Relaxed structures from a DFT study of Pd on Al's site at the 1/2⟨110⟩ 60° dislocation in Al (Fm-3m)

They can include metastable forms and reference structures, such as a clean host or a free molecule. Learned potentials proposed many of the starting structures, and made any amorphous part.

The defect in the dipole's cell (Al629Pd), relaxed in PBEsol with the first 429 atoms held:
630
Lattice="43.3893 0 -0.7098 1.2841 27.7781 0.7352 0 0 8.5178" pbc="T T T"
Al 25.912 0.876 -0.267
Al 20.826 1.059 -0.305
Al 22.583 3.271 -0.233
Al 24.313 5.518 -0.17
Al 21.109 7.94 -0.125
Al 22.811 10.21 -0.08
Al 24.48 12.485 -0.044
Al 26.127 14.764 -0.018
Al 29.335 19.42 0.063
Al 27.115 21.808 0.186
Al 3.698 10.674 0.251
Al 32.484 21.824 0.323
Al 28.861 24.051 0.342
Al 23.665 24.211 0.286
Al 25.457 26.413 0.371
Al 30.59 26.328 0.469
Al 34.118 24.101 0.629
Al 2.873 1.386 0.794
Al 4.491 3.717 0.83
Al 37.713 21.954 0.808
Al 39.265 24.295 0.781
Al 44.328 24.488 0.819
Al 41.233 19.77 0.943
Al 42.745 22.14 0.854
Al 8.019 1.49 0.991
Al 23.372 0.953 1.127
Al 18.273 1.177 1.109
Al 13.153 1.408 1.09
Al 9.747 3.768 1.118
Al 6.125 5.994 1.135
Al 36.403 19.545 1.119
Al 25.104 3.194 1.203
Al 20.053 3.373 1.179
Al 14.944 3.61 1.175
Al 21.814 5.596 1.242
Al 16.768 5.804 1.251
Al 11.492 6.012 1.274
Al 23.559 7.853 1.292
Al 18.676 8.045 1.302
Al 13.914 8.303 1.338
Al 9.278 8.399 1.398
Al 20.391 10.314 1.353
Al 15.6 10.571 1.396
Al 22.07 12.585 1.393
Al 17.28 12.84 1.433
Al 23.725 14.857 1.426
Al 31.666 19.453 1.421
Al 10.841 10.766 1.463
Al 12.485 13.056 1.479
Al 18.94 15.113 1.468
Al 14.131 15.335 1.505
Al 9.285 15.421 1.545
Al 25.39 17.122 1.455
Al 20.624 17.385 1.509
Al 15.8 17.611 1.541
Al 27.021 19.411 1.516
Al 2.543 26.828 1.519
Al 4.59 8.361 1.597
Al 6.091 10.733 1.584
Al 7.673 13.087 1.55
Al 4.438 15.35 1.617
Al 1.169 17.57 1.647
Al 6.042 17.709 1.586
Al 10.927 17.733 1.557
Al 22.338 19.655 1.564
Al 2.744 19.945 1.594
Al 17.502 19.881 1.586
Al 12.593 20.028 1.586
Al 7.667 20.05 1.58
Al 29.827 21.796 1.633
Al 24.432 21.901 1.617
Al 19.306 22.127 1.638
Al 4.342 22.299 1.57
Al 14.298 22.302 1.631
Al 9.317 22.37 1.6
Al 5.97 24.639 1.578
Al 7.621 26.969 1.622
Al 2.851 12.971 1.67
Al 26.252 24.1 1.717
Al 21.102 24.333 1.704
Al 16.026 24.549 1.694
Al 10.992 24.67 1.651
Al 12.698 26.944 1.728
Al 28.019 26.343 1.823
Al 22.895 26.523 1.777
Al 17.784 26.762 1.766
Al 31.489 24.067 1.857
Al 35.144 21.873 2.079
Al 36.709 24.197 2.152
Al 41.802 24.394 2.223
Al 5.437 1.463 2.298
Al 43.678 19.864 2.326
Al 40.24 22.048 2.268
Al 7.12 3.751 2.441
Al 42.132 17.473 2.403
Al 38.805 19.665 2.425
Al 20.826 1.059 2.534
Al 15.714 1.298 2.523
Al 10.59 1.477 2.476
Al 25.912 0.876 2.572
Al 22.583 3.271 2.606
Al 17.508 3.488 2.596
Al 12.357 3.721 2.583
Al 24.312 5.518 2.669
Al 19.304 5.694 2.663
Al 14.176 5.92 2.684
Al 8.78 6.023 2.666
Al 21.109 7.94 2.714
Al 16.274 8.166 2.736
Al 34.022 19.457 2.706
Al 11.592 8.408 2.785
Al 22.811 10.21 2.76
Al 17.988 10.436 2.791
Al 13.221 10.698 2.846
Al 24.48 12.485 2.796
Al 19.672 12.708 2.832
Al 26.127 14.764 2.822
Al 27.771 17.053 2.838
Al 6.946 8.365 2.88
Al 8.466 10.761 2.934
Al 14.886 12.964 2.875
Al 10.078 13.096 2.929
Al 21.332 14.981 2.868
Al 16.541 15.235 2.907
Al 11.711 15.399 2.942
Al 23.012 17.25 2.905
Al 18.22 17.507 2.947
Al 29.335 19.42 2.902
Al 5.264 13.044 3.023
Al 6.861 15.402 2.995
Al 3.602 17.651 3.031
Al 8.484 17.739 2.988
Al 13.367 17.689 2.969
Al 24.698 19.518 2.963
Al 19.935 19.776 2.998
Al 5.204 20.01 3.003
Al 15.051 19.967 3.008
Al 10.131 20.057 3.002
Al 27.115 21.808 3.026
Al 1.852 22.226 2.984
Al 6.83 22.35 3.002
Al 11.806 22.353 3.037
Al 3.457 24.572 2.968
Al 8.481 24.676 3.034
Al 5.082 26.911 2.983
Al 3.698 10.674 3.091
Al 2.017 15.271 3.087
Al 21.842 22.017 3.05
Al 16.796 22.224 3.058
Al 23.665 24.211 3.125
Al 18.557 24.448 3.121
Al 13.506 24.626 3.097
Al 10.161 26.978 3.105
Al 32.484 21.824 3.162
Al 28.861 24.051 3.181
Al 25.457 26.413 3.21
Al 20.337 26.644 3.191
Al 15.237 26.868 3.173
Al 30.59 26.328 3.308
Al 34.118 24.101 3.468
Al 2.873 1.386 3.633
Al 37.713 21.954 3.647
Al 39.265 24.295 3.62
Al 4.491 3.717 3.669
Al 42.745 22.14 3.694
Al 44.328 24.488 3.658
Al 8.019 1.49 3.83
Al 41.233 19.77 3.782
Al 18.273 1.177 3.948
Al 13.153 1.408 3.929
Al 23.372 0.953 3.966
Al 25.104 3.194 4.042
Al 20.053 3.373 4.018
Al 14.944 3.61 4.014
Al 9.747 3.768 3.958
Al 6.125 5.994 3.974
Al 36.403 19.545 3.958
Al 21.814 5.596 4.082
Al 16.768 5.804 4.09
Al 11.492 6.012 4.114
Al 23.559 7.853 4.131
Al 18.676 8.045 4.142
Al 13.914 8.303 4.177
Al 9.278 8.399 4.238
Al 20.391 10.314 4.192
Al 15.6 10.571 4.235
Al 22.07 12.585 4.233
Al 10.841 10.766 4.302
Al 17.28 12.84 4.272
Al 12.485 13.056 4.318
Al 23.725 14.857 4.265
Al 18.94 15.113 4.308
Al 14.131 15.335 4.344
Al 25.39 17.122 4.294
Al 20.624 17.385 4.349
Al 31.666 19.453 4.26
Al 4.59 8.361 4.436
Al 6.091 10.733 4.423
Al 7.673 13.087 4.389
Al 9.285 15.421 4.384
Al 15.8 17.611 4.38
Al 6.042 17.709 4.425
Al 10.927 17.733 4.397
Al 27.021 19.411 4.355
Al 22.338 19.655 4.403
Al 2.744 19.945 4.433
Al 17.502 19.881 4.426
Al 12.593 20.028 4.425
Al 7.667 20.05 4.419
Al 4.342 22.299 4.409
Al 9.317 22.37 4.44
Al 5.97 24.639 4.417
Al 2.543 26.828 4.358
Al 2.851 12.971 4.509
Al 4.438 15.35 4.456
Al 1.169 17.57 4.487
Al 29.827 21.796 4.472
Al 24.432 21.901 4.456
Al 19.306 22.127 4.477
Al 14.298 22.302 4.47
Al 21.102 24.333 4.543
Al 16.026 24.549 4.533
Al 10.992 24.67 4.49
Al 7.621 26.969 4.461
Al 26.252 24.1 4.556
Al 22.895 26.523 4.617
Al 17.784 26.762 4.605
Al 12.698 26.944 4.567
Al 31.489 24.067 4.696
Al 28.019 26.343 4.662
Al 35.144 21.873 4.918
Al 36.709 24.197 4.991
Al 5.437 1.463 5.137
Al 40.24 22.048 5.107
Al 41.802 24.394 5.062
Al 42.132 17.473 5.243
Al 43.678 19.864 5.165
Al 10.59 1.477 5.316
Al 7.12 3.751 5.281
Al 38.805 19.665 5.265
Al 25.912 0.876 5.411
Al 20.826 1.059 5.374
Al 15.714 1.298 5.362
Al 22.583 3.271 5.445
Al 17.508 3.488 5.436
Al 12.357 3.721 5.422
Al 24.312 5.518 5.508
Al 19.304 5.694 5.502
Al 14.176 5.92 5.523
Al 8.78 6.023 5.506
Al 34.022 19.457 5.545
Al 21.109 7.94 5.553
Al 16.274 8.166 5.576
Al 11.592 8.408 5.624
Al 22.811 10.21 5.599
Al 17.988 10.436 5.63
Al 24.48 12.485 5.635
Al 6.946 8.365 5.72
Al 13.221 10.698 5.685
Al 19.672 12.708 5.671
Al 14.886 12.964 5.714
Al 26.127 14.764 5.661
Al 21.332 14.981 5.707
Al 16.541 15.235 5.746
Al 27.771 17.053 5.677
Al 23.012 17.25 5.744
Al 29.335 19.42 5.742
Al 8.466 10.761 5.773
Al 10.078 13.096 5.768
Al 6.861 15.402 5.835
Al 11.711 15.399 5.781
Al 18.22 17.507 5.787
Al 8.484 17.739 5.827
Al 13.367 17.689 5.809
Al 24.698 19.518 5.802
Al 19.935 19.776 5.837
Al 5.204 20.01 5.842
Al 15.051 19.967 5.847
Al 10.131 20.057 5.841
Al 1.852 22.226 5.823
Al 6.83 22.35 5.841
Al 3.457 24.572 5.807
Al 5.082 26.911 5.823
Al 3.698 10.674 5.93
Al 5.264 13.044 5.863
Al 2.017 15.271 5.926
Al 3.602 17.651 5.871
Al 27.115 21.808 5.865
Al 21.842 22.017 5.889
Al 16.796 22.224 5.897
Al 11.806 22.353 5.877
Al 13.506 24.626 5.936
Al 8.481 24.676 5.873
Al 10.161 26.978 5.945
Al 32.484 21.824 6.002
Al 28.861 24.051 6.02
Al 23.665 24.211 5.965
Al 18.557 24.448 5.96
Al 25.457 26.413 6.049
Al 20.337 26.644 6.031
Al 15.237 26.868 6.012
Al 30.59 26.328 6.147
Al 34.118 24.101 6.307
Al 2.873 1.386 6.472
Al 4.491 3.717 6.508
Al 37.713 21.954 6.486
Al 42.745 22.14 6.533
Al 39.265 24.295 6.459
Al 44.328 24.488 6.497
Al 41.233 19.77 6.622
Al 8.019 1.49 6.669
Al 23.372 0.953 6.806
Al 18.273 1.177 6.787
Al 13.153 1.408 6.769
Al 9.747 3.768 6.797
Al 6.125 5.994 6.814
Al 36.403 19.545 6.797
Al 25.104 3.194 6.882
Al 20.053 3.373 6.858
Al 14.944 3.61 6.853
Al 21.814 5.596 6.921
Al 16.768 5.804 6.929
Al 11.493 6.012 6.953
Al 23.559 7.853 6.971
Al 18.676 8.045 6.981
Al 13.914 8.303 7.016
Al 20.391 10.314 7.032
Al 9.278 8.399 7.077
Al 15.6 10.571 7.074
Al 10.841 10.766 7.142
Al 22.07 12.585 7.072
Al 17.28 12.84 7.112
Al 23.725 14.857 7.105
Al 18.94 15.113 7.147
Al 25.39 17.122 7.134
Al 31.666 19.453 7.1
Al 7.673 13.087 7.228
Al 12.485 13.056 7.157
Al 14.131 15.335 7.183
Al 9.285 15.421 7.223
Al 20.624 17.385 7.188
Al 15.8 17.611 7.219
Al 10.927 17.733 7.236
Al 27.021 19.411 7.194
Al 22.338 19.655 7.243
Al 4.342 22.299 7.248
Al 2.543 26.828 7.197
Al 4.59 8.361 7.275
Al 6.091 10.733 7.262
Al 2.851 12.971 7.348
Al 4.438 15.35 7.295
Al 1.169 17.57 7.326
Al 6.042 17.709 7.265
Al 2.744 19.945 7.273
Al 17.502 19.881 7.265
Al 12.593 20.028 7.264
Al 7.667 20.05 7.258
Al 29.827 21.796 7.312
Al 24.432 21.901 7.295
Al 19.306 22.127 7.316
Al 14.298 22.302 7.31
Al 9.317 22.37 7.279
Al 5.97 24.639 7.256
Al 10.992 24.67 7.33
Al 7.621 26.969 7.301
Al 26.252 24.1 7.396
Al 21.102 24.333 7.382
Al 16.026 24.549 7.372
Al 17.784 26.762 7.445
Al 12.698 26.944 7.406
Al 31.489 24.067 7.536
Al 28.019 26.343 7.502
Al 22.895 26.523 7.456
Al 35.144 21.873 7.758
Al 36.709 24.197 7.831
Al 40.24 22.048 7.947
Al 41.802 24.394 7.901
Al 5.437 1.463 7.977
Al 43.678 19.864 8.005
Al 7.12 3.751 8.12
Al 42.132 17.473 8.082
Al 38.805 19.665 8.104
Al 15.714 1.298 8.202
Al 10.59 1.477 8.155
Al 17.508 3.488 8.275
Al 12.357 3.721 8.262
Al 19.304 5.694 8.341
Al 8.78 6.023 8.345
Al 14.176 5.92 8.362
Al 16.274 8.166 8.415
Al 34.022 19.457 8.385
Al 11.592 8.408 8.464
Al 17.988 10.436 8.47
Al 13.221 10.698 8.524
Al 19.672 12.708 8.511
Al 21.332 14.981 8.546
Al 27.771 17.053 8.516
Al 6.946 8.365 8.559
Al 8.466 10.761 8.613
Al 14.886 12.964 8.553
Al 10.078 13.096 8.607
Al 16.541 15.235 8.586
Al 11.711 15.399 8.621
Al 23.012 17.25 8.583
Al 18.22 17.507 8.626
Al 13.367 17.689 8.648
Al 24.698 19.518 8.641
Al 3.457 24.572 8.647
Al 5.264 13.044 8.702
Al 6.861 15.402 8.674
Al 3.602 17.651 8.71
Al 8.484 17.739 8.667
Al 19.935 19.776 8.677
Al 5.204 20.01 8.681
Al 15.051 19.967 8.687
Al 10.131 20.057 8.68
Al 21.842 22.017 8.728
Al 1.852 22.226 8.663
Al 16.796 22.224 8.737
Al 6.83 22.35 8.681
Al 11.806 22.353 8.716
Al 8.481 24.676 8.713
Al 5.082 26.911 8.662
Al 2.017 15.271 8.766
Al 18.557 24.448 8.8
Al 13.506 24.626 8.776
Al 10.161 26.978 8.784
Al 20.337 26.644 8.87
Al 15.237 26.868 8.852
Al 42.281 10.452 -0.295
Al 39.007 12.642 -0.262
Al 30.991 0.852 -0.163
Al 27.619 3.148 -0.19
Al 35.868 7.872 -0.172
Al 40.76 8.045 -0.196
Al 37.445 10.252 -0.176
Al 34.175 12.46 -0.16
Al 36.067 0.991 -0.061
Al 32.643 3.182 -0.12
Al 37.67 3.336 -0.071
Al 29.295 5.449 -0.142
Al 34.265 5.516 -0.102
Al 39.237 5.687 -0.11
Al 26.021 7.792 -0.125
Al 30.951 7.772 -0.122
Al 27.686 10.085 -0.095
Al 32.584 10.099 -0.133
Al 29.327 12.397 -0.084
Al 30.941 14.73 -0.087
Al 41.152 1.189 -0.002
Al 42.732 3.523 -0.034
Al 2.207 8.272 0.344
Al 0.895 5.863 0.651
Al 35.736 26.431 0.668
Al 40.843 26.634 0.753
Al 42.991 15.172 1.013
Al 39.718 17.364 1.042
Al 41.418 12.753 1.095
Al 38.168 14.945 1.142
Al 28.45 0.841 1.194
Al 43.19 8.151 1.164
Al 39.869 10.339 1.189
Al 36.589 12.545 1.215
Al 34.914 17.139 1.21
Al 33.53 0.909 1.316
Al 30.133 3.147 1.266
Al 35.156 3.246 1.329
Al 26.808 5.468 1.263
Al 31.781 5.473 1.297
Al 36.746 5.609 1.315
Al 41.755 5.767 1.32
Al 28.487 7.763 1.298
Al 33.427 7.807 1.297
Al 38.301 7.956 1.261
Al 25.246 10.131 1.331
Al 30.133 10.082 1.312
Al 35.018 10.149 1.266
Al 31.751 12.411 1.305
Al 33.351 14.767 1.277
Al 38.606 1.093 1.391
Al 40.195 3.429 1.365
Al 26.901 12.421 1.359
Al 28.534 14.723 1.373
Al 30.146 17.056 1.367
Al 1.296 10.568 1.762
Al 33.173 26.356 2.002
Al 1.901 3.619 2.146
Al 38.294 26.533 2.141
Al 0.315 1.289 2.159
Al 3.461 5.945 2.212
Al 43.39 26.733 2.197
Al 43.83 12.869 2.448
Al 42.283 10.451 2.548
Al 40.579 15.06 2.494
Al 37.314 17.247 2.537
Al 27.619 3.149 2.648
Al 40.763 8.044 2.647
Al 37.444 10.251 2.644
Al 39.007 12.644 2.579
Al 35.76 14.845 2.633
Al 30.991 0.852 2.677
Al 32.641 3.181 2.722
Al 29.295 5.45 2.701
Al 34.263 5.514 2.717
Al 39.238 5.687 2.742
Al 26.021 7.792 2.714
Al 30.951 7.772 2.722
Al 35.867 7.87 2.737
Al 27.687 10.085 2.741
Al 32.583 10.1 2.722
Al 34.174 12.46 2.685
Al 30.942 14.73 2.75
Al 32.523 17.082 2.716
Al 36.067 0.992 2.783
Al 41.151 1.189 2.835
Al 37.669 3.336 2.772
Al 42.732 3.524 2.807
Al 29.328 12.397 2.756
Al 2.207 8.272 3.183
Al 0.894 5.865 3.488
Al 35.737 26.431 3.506
Al 40.842 26.633 3.592
Al 41.42 12.752 3.934
Al 42.989 15.17 3.853
Al 39.718 17.362 3.883
Al 28.453 0.844 4.034
Al 43.193 8.153 4.005
Al 39.853 10.334 4.029
Al 38.168 14.946 3.981
Al 30.133 3.149 4.105
Al 26.805 5.465 4.102
Al 31.801 5.479 4.14
Al 28.483 7.762 4.139
Al 38.296 7.95 4.117
Al 35.018 10.136 4.125
Al 31.75 12.417 4.144
Al 36.59 12.527 4.057
Al 33.351 14.772 4.117
Al 34.915 17.143 4.051
Al 33.536 0.91 4.156
Al 38.603 1.089 4.231
Al 35.157 3.267 4.172
Al 40.197 3.422 4.204
Al 36.75 5.622 4.171
Al 41.759 5.77 4.159
Al 33.444 7.813 4.156
Al 25.245 10.131 4.171
Al 30.127 10.081 4.151
Al 26.902 12.419 4.198
Al 28.536 14.723 4.212
Al 30.147 17.057 4.206
Al 1.299 10.57 4.603
Al 33.176 26.358 4.841
Al 0.312 1.289 4.998
Al 1.898 3.621 4.985
Al 38.292 26.529 4.98
Al 43.39 26.733 5.036
Al 3.462 5.944 5.051
Al 43.83 12.868 5.288
Al 40.577 15.055 5.334
Al 42.276 10.449 5.386
Al 39.006 12.641 5.416
Al 37.313 17.247 5.378
Al 30.995 0.856 5.516
Al 27.618 3.15 5.487
Al 29.302 5.452 5.539
Pd 35.883 7.858 5.535
Al 40.751 8.045 5.484
Al 37.422 10.214 5.492
Al 34.178 12.45 5.522
Al 35.761 14.839 5.471
Al 36.066 1 5.619
Al 32.647 3.187 5.56
Al 37.664 3.348 5.608
Al 42.731 3.523 5.645
Al 34.297 5.554 5.567
Al 39.272 5.666 5.575
Al 26.018 7.793 5.554
Al 30.963 7.772 5.56
Al 27.687 10.084 5.583
Al 32.555 10.12 5.554
Al 29.327 12.397 5.594
Al 30.942 14.73 5.59
Al 32.521 17.086 5.556
Al 41.15 1.189 5.675
Al 2.209 8.271 6.022
Al 0.892 5.866 6.327
Al 35.738 26.432 6.344
Al 40.844 26.631 6.431
Al 42.989 15.169 6.692
Al 39.716 17.362 6.721
Al 43.192 8.154 6.841
Al 41.419 12.75 6.774
Al 38.166 14.945 6.821
Al 28.452 0.844 6.872
Al 30.132 3.149 6.944
Al 26.805 5.466 6.94
Al 38.289 7.951 6.92
Al 35.021 10.131 6.923
Al 39.85 10.334 6.864
Al 36.591 12.525 6.89
Al 34.915 17.144 6.889
Al 33.534 0.91 6.994
Al 35.157 3.266 7.005
Al 40.196 3.424 7.045
Al 31.8 5.479 6.972
Al 36.749 5.618 6.975
Al 41.759 5.77 6.998
Al 28.484 7.762 6.976
Al 33.441 7.813 6.955
Al 25.245 10.131 7.01
Al 30.127 10.08 6.991
Al 26.902 12.419 7.037
Al 31.75 12.417 6.983
Al 33.351 14.772 6.955
Al 30.146 17.057 7.046
Al 38.605 1.089 7.068
Al 28.536 14.722 7.051
Al 1.298 10.571 7.44
Al 33.174 26.359 7.679
Al 0.313 1.289 7.837
Al 1.898 3.621 7.823
Al 38.293 26.529 7.817
Al 3.464 5.944 7.891
Al 43.389 26.731 7.876
Al 43.829 12.869 8.128
Al 40.578 15.058 8.172
Al 37.314 17.247 8.216
Al 35.761 14.845 8.307
Al 32.523 17.082 8.396

The defect in the perfect supercell (Al242Pd), relaxed in PBEsol with the first 39 atoms held:
243
Lattice="22.1298 0 1.4196 12.2943 20.8642 1.4196 0 0 8.5178" pbc="T T T"
Al 7.377 6.955 1.42
Al 9.016 9.273 1.42
Al 8.196 4.637 2.839
Al 9.836 6.955 2.839
Al 6.557 9.273 2.839
Al 11.475 9.273 2.839
Al 26.228 9.273 2.839
Al 18.032 11.591 2.839
Al 22.949 11.591 2.839
Al 19.671 13.91 2.839
Al 21.31 16.228 2.839
Al 7.377 6.955 4.259
Al 9.016 9.273 4.259
Al 20.491 11.591 4.259
Al 22.13 13.91 4.259
Al 8.196 4.637 5.679
Al 9.836 6.955 5.679
Al 6.557 9.273 5.679
Al 11.475 9.273 5.679
Al 26.228 9.273 5.679
Al 18.032 11.591 5.679
Al 22.949 11.591 5.679
Al 19.671 13.91 5.679
Al 21.31 16.228 5.679
Al 7.377 6.955 7.098
Al 9.016 9.273 7.098
Al 20.491 11.591 7.098
Al 22.13 13.91 7.098
Al 8.196 4.637 8.518
Al 9.836 6.955 8.518
Al 6.557 9.273 8.518
Al 11.475 9.273 8.518
Al 26.228 9.273 8.518
Al 18.032 11.591 8.518
Al 22.949 11.591 8.518
Al 19.671 13.91 8.518
Al 21.31 16.228 8.518
Al 20.491 11.591 9.937
Al 22.13 13.91 9.937
Al 2.451 0.003 1.417
Al 7.373 0.001 1.421
Al 4.095 2.321 1.418
Al 9.014 2.318 1.42
Al 13.933 2.314 1.419
Al 18.865 2.283 1.405
Al 5.736 4.637 1.42
Al 10.656 4.632 1.418
Al 15.573 4.636 1.421
Al 12.296 6.953 1.419
Al 17.215 6.953 1.418
Al 13.933 9.273 1.421
Al 10.651 11.592 1.419
Al 15.574 11.592 1.42
Al 12.291 13.913 1.419
Al 13.933 16.23 1.421
Al 4.911 0.004 2.839
Al 9.837 -0.001 2.84
Al 19.671 0 2.804
Al 1.639 2.322 2.84
Al 6.555 2.319 2.839
Al 11.475 2.313 2.84
Al 16.41 2.306 2.833
Al 3.275 4.636 2.84
Al 13.116 4.634 2.839
Al 18.033 4.626 2.838
Al 22.951 4.635 2.839
Al 4.916 6.956 2.84
Al 14.754 6.953 2.842
Al 19.674 6.951 2.838
Al 24.588 6.954 2.839
Al 16.395 9.271 2.841
Al 21.316 9.27 2.84
Al 8.192 11.594 2.841
Al 13.113 11.594 2.841
Al 27.865 11.593 2.838
Al 9.833 13.914 2.837
Al 14.751 13.912 2.841
Al 24.593 13.91 2.838
Al 29.507 13.913 2.838
Al 11.473 16.238 2.838
Al 16.39 16.232 2.838
Al 26.231 16.232 2.839
Al 31.145 16.249 2.837
Al 18.03 18.55 2.84
Al 22.949 18.544 2.839
Al 13.098 18.559 2.835
Al 27.887 18.553 2.836
Al 32.77 18.581 2.822
Al 24.592 20.859 2.837
Al 29.542 20.861 2.819
Al 21.317 2.326 2.85
Al 2.449 0.004 4.262
Al 7.375 0.001 4.259
Al 22.106 0.008 4.26
Al 4.094 2.321 4.262
Al 9.016 2.319 4.259
Al 13.942 2.318 4.259
Al 18.864 2.297 4.26
Al 5.736 4.638 4.258
Al 10.654 4.636 4.261
Al 15.573 4.628 4.258
Al 20.49 4.635 4.26
Al 17.216 6.948 4.259
Al 12.294 6.954 4.26
Al 22.131 6.951 4.259
Al 13.935 9.271 4.259
Al 18.852 9.271 4.259
Al 23.775 9.273 4.258
Al 10.655 11.593 4.259
Al 15.572 11.593 4.259
Al 25.408 11.589 4.259
Al 12.291 13.916 4.259
Al 17.213 13.91 4.258
Al 27.047 13.911 4.258
Al 13.934 16.236 4.26
Al 18.853 16.228 4.257
Al 23.771 16.227 4.26
Al 28.686 16.23 4.256
Al 15.565 18.546 4.259
Al 20.49 18.546 4.259
Al 25.412 18.543 4.256
Al 30.318 18.538 4.268
Al 27.057 20.86 4.256
Al 4.914 0.006 5.681
Al 9.839 -0.001 5.678
Al 19.672 0 5.713
Al 1.62 2.311 5.682
Al 6.558 2.321 5.679
Al 11.476 2.315 5.678
Al 16.409 2.305 5.683
Al 21.318 2.325 5.67
Al 3.275 4.632 5.679
Al 13.117 4.632 5.68
Al 18.034 4.626 5.68
Al 22.951 4.634 5.682
Al 4.914 6.954 5.679
Al 14.756 6.952 5.677
Al 19.673 6.95 5.681
Al 24.589 6.953 5.68
Al 16.394 9.27 5.677
Al 21.314 9.27 5.677
Al 8.191 11.594 5.678
Al 13.112 11.593 5.677
Al 27.861 11.591 5.68
Al 9.832 13.913 5.68
Al 14.753 13.911 5.676
Al 24.591 13.908 5.678
Al 29.505 13.913 5.679
Al 11.474 16.238 5.68
Al 16.391 16.23 5.679
Al 26.232 16.229 5.678
Al 31.146 16.229 5.678
Al 22.951 18.545 5.679
Al 27.867 18.542 5.678
Al 13.097 18.558 5.685
Al 18.031 18.552 5.678
Al 32.772 18.567 5.678
Al 24.596 20.86 5.679
Al 29.531 20.856 5.677
Al 2.44 0.003 7.099
Al 7.377 0 7.098
Al 22.095 0.003 7.118
Al 4.09 2.316 7.099
Al 9.016 2.319 7.098
Al 13.933 2.314 7.098
Al 18.866 2.283 7.115
Al 5.738 4.636 7.099
Al 10.655 4.632 7.099
Al 15.573 4.635 7.097
Al 20.492 4.615 7.101
Al 12.296 6.953 7.1
Al 17.216 6.951 7.099
Al 22.13 6.951 7.099
Al 13.933 9.272 7.098
Al 18.856 9.272 7.099
Al 23.772 9.271 7.099
Al 10.651 11.591 7.1
Al 15.574 11.591 7.098
Al 25.408 11.592 7.099
Al 12.291 13.911 7.1
Al 17.21 13.912 7.099
Al 27.048 13.91 7.098
Al 13.934 16.228 7.097
Al 18.85 16.233 7.1
Al 23.771 16.227 7.097
Al 28.686 16.229 7.099
Al 20.492 18.547 7.098
Al 25.411 18.544 7.1
Al 30.32 18.538 7.087
Al 15.574 18.55 7.099
Al 27.056 20.861 7.101
Al 4.914 0.004 8.517
Al 9.835 0 8.518
Pd 19.671 0 8.518
Al 1.621 2.309 8.517
Al 6.557 2.321 8.518
Al 11.478 2.314 8.518
Al 16.376 2.324 8.519
Al 21.29 2.282 8.519
Al 3.276 4.632 8.52
Al 13.116 4.633 8.517
Al 18.037 4.617 8.518
Al 22.947 4.628 8.519
Al 19.675 6.944 8.517
Al 4.914 6.955 8.518
Al 14.756 6.952 8.518
Al 24.586 6.951 8.52
Al 16.393 9.272 8.518
Al 21.313 9.271 8.518
Al 8.194 11.593 8.517
Al 13.114 11.592 8.518
Al 27.866 11.594 8.518
Al 9.832 13.919 8.518
Al 14.751 13.912 8.518
Al 24.592 13.909 8.517
Al 29.506 13.914 8.517
Al 11.47 16.247 8.518
Al 16.391 16.231 8.519
Al 26.231 16.232 8.516
Al 31.146 16.249 8.519
Al 13.131 18.54 8.517
Al 22.949 18.543 8.518
Al 18.029 18.551 8.518
Al 27.885 18.555 8.519
Al 32.771 18.581 8.533
Al 24.593 20.86 8.519
Al 29.539 20.861 8.536
Al 22.098 0.003 9.919
Al 20.491 4.615 9.937
Al 22.13 6.95 9.939
Al 18.856 9.273 9.936
Al 23.771 9.27 9.937
Al 25.409 11.592 9.936
Al 17.211 13.911 9.936
Al 27.05 13.914 9.936
Al 18.851 16.233 9.937
Al 23.768 16.229 9.937
Al 28.69 16.236 9.936
Al 20.49 18.546 9.938
Al 25.417 18.548 9.937
Al 15.573 18.55 9.938
Al 30.346 18.582 9.936
Al 27.066 20.861 9.937
